ordered Cd₀.₈Zn₀.₂Te (No. 44) by DFT (PBE) => unit cell dimension a 4.596 Å, b-axis lattice constant 23.03 Å, length of lattice vector c 6.512 Å, ρ 5.556 g/cm3, mean nearest-neighbour (NN) spacing 2.782 Å
SnSi7 (Pmm2), at 2 GPa by DFT (PBEsol) (remark: doubtful: the gap is so narrow that the bands may be crossed or inverted) => calculated lowest direct band-gap energy E_dir 0.235 eV
W₂NbCN₂ (No. 156) by DFT (PBE) => ρ 13.00 g/cm3, mean nearest-neighbour (NN) spacing 2.189 Å, unit cell dimension a 2.926 Å, length of lattice vector c 8.621 Å, mean distance between the tungsten site and the 6 closest atoms 2.191 Å
B₃NAs₂ (No. 44) by PBE0@PBE => calculated band gap 1.6 eV
Sr₂RuSnO₆ (No. 123), 8 GPa by vdW-DF-cx (remark: not the ground state) => calculated band gap 0.0 eV
WVSe4 (P21/c), no spin by DFT (PBE) => volume per atom 20 Å³/atom
PtCuAl₂ (No. 123) by PET-OMat-S (machine-learned potential) => volume per atom 14 Å³/atom
LaCeAl₂Sn₂ (No. 187) by PET-OMat-S (machine-learned potential) => stiffness matrix element C44 46.75 GPa
ordered In₀.₅Ga₀.₅Sb (No. 156) by DFT (PBE) (remark: doubtful) => GH 22.53 GPa, Hill-averaged Young's modulus 56.78 GPa, stiffness matrix element C11 71.30 GPa, stiffness matrix element C12 25.95 GPa, stiffness matrix element C13 18.47 GPa, stiffness matrix element C33 87.10 GPa
pyrite-type OsS₂ (No. 205) by BLYP (remark: doubtful) => density of states N(E) averaged over approximately EF ± 0.4 eV 0.080 states/eV per atom
Ba2PbTiO6 (Pmm2), -1.2% uniaxial strain along [100] by r2SCAN meta-GGA (remark: doubtful) => harmonic average of the effective mass of holes over crystal directions 2.210 m0
Cs₂TaNbO₆ (No. 225) by DFT (PBE) => volume per atom 14 Å³/atom
InGa₂P₃ (No. 156) by DFT (PBEsol) => ρ 4.404 g/cm3, mean nearest-neighbour (NN) spacing 2.380 Å, unit cell dimension a 3.946 Å, length of lattice vector c 9.708 Å, mean distance between the phosphorus site and the 4 closest atoms 2.422 Å
CoNiSi₂ (No. 25) by DFT-LDA => volume per atom 11 Å³/atom
MoSi2-type AlAu2 (I4/mmm) by LAK => volume per atom 17 Å³/atom
ordered Co₂Si₀.₇₅Ge₀.₂₅ (No. 6) by DFT (PBE) => smallest first-neighbour distance of germanium 2.339 Å, longest Ge bond length in the first coordination shell 2.605 Å